DFT results

Within r2SCAN, Ba1 Na1 Nb1 O6 Tc1 (F4̄3m, No. 216) is found to have a calculated density of 5.83 g cm⁻³ and a cohesive energy E_c of 5.85 eV/atom.